First-principles data

clean (100) surface of TiN, reaction [C2H5S]* + Mo(CO)6 → [C2H5S]Mo(CO)5* + CO at a full inhibitor layer of ethanethiol (bound by EtSH → C2H5S* + ½ H2; 5.0 per nm²), at a gas pressure of 10 Pa, in a 1.78 nm² simulation cell / transition-state theory on optB88-vdW//r2SCAN+rVV10 (remark: not checked against measurements; an unconfirmed saddle; other bonds change too; with estimated vibrations) / log10 of the backward rate constant (s⁻¹) at 250 °C 7.3 / log10 of the probability of reaction per gas-surface collision at 250 °C -16.1
amorphous HfO2 with 6.7 OH per nm², reaction MoCl5 → MoCl4* + Cl* at a full inhibitor layer of trimethoxy(propyl)silane (bound by Si(nPr)(OMe)3 + H* → SiC5H13O2* + CH4O; 2.5 per nm²), 1.19 nm² cell, gas at 10 Pa / transition-state theory on optB88-vdW//r2SCAN+rVV10 (remark: not checked against measurements; a product has no bond to the surface, and might desorb; a surface atom is drawn up, over an unknown barrier; from a constrained structure, not a true saddle; one patch of a glass that a learned potential made; with estimated vibrations) / log10 of the backward rate constant (s⁻¹) at 400 °C -11.1
clean W(110), reaction Hf(NMe2)4 → C8H23HfN4* + H* (by C-H scission; Hf(NMe2)4 = tetrakis(dimethylamido)hafnium) at a full inhibitor layer of butanethiol (bound by BuSH → C4H9S* + ½ H2; 6.1 per nm²), less one molecule per cell,, at a gas pressure of 10 Pa, in a 1.48 nm² simulation cell / transition-state theory on rev-vdW-DF2//r2SCAN+rVV10 (remark: not checked against measurements; a higher saddle may lie on the way; a product has no bond to the surface, and might desorb; an unconfirmed saddle; the reference layer relaxed to a lower form; with estimated vibrations) / log10 of the backward rate constant (s⁻¹) at 250 °C -6.6
clean Ru(0001), reaction C6H18NSi2* → CH2* + C5H16NSi2* at a full inhibitor layer of hexamethyldisilazane (bound by SiMe3(NHSiMe3) → Si2C6H18N* + ½ H2; 1.9 per nm²), 1.57 nm² of surface per supercell / transition-state theory on optB88-vdW//r2SCAN+rVV10 (remark: r2SCAN+rVV10 missed its lab check on layers' densities and losses; the products may lie far above their lowest places; with estimated vibrations) / log10 of the backward rate constant (s⁻¹) at 250 °C 8.3
clean Cu(111), reaction Co(iPr-amd)2 → C16H33CoN4* + H* (by C-H scission; Co(iPr-amd)2 = bis(N,N'-diisopropylacetamidinato)cobalt), at a gas pressure of 10 Pa, in a 1.48 nm² simulation cell / transition-state theory on rev-vdW-DF2//r2SCAN+rVV10 (remark: this method missed its lab check on sticking probabilities; a lower, reacted state exists) / log10 of the backward rate constant (s⁻¹) at 250 °C 7.0 / log10 of the probability of reaction per gas-surface collision at 250 °C -2.2
Mo(110), with half a layer of O in threefold hollows (2×1), reaction MoCl5 → MoCl4* + Cl* at a full inhibitor layer of butanethiol (bound by BuSH → C4H9S* + ½ H2; 5.0 per nm²), less one molecule per cell,, 1.82 nm² cell, gas at 10 Pa / transition-state theory on rev-vdW-DF2//r2SCAN+rVV10 (remark: not checked against measurements; a product has no bond to the surface, and might desorb; an unconfirmed saddle; each molecule is taken to wait as the bound ion; the reference layer relaxed to a lower form; with estimated vibrations) / log10 of the backward rate constant (s⁻¹) at 400 °C 11.0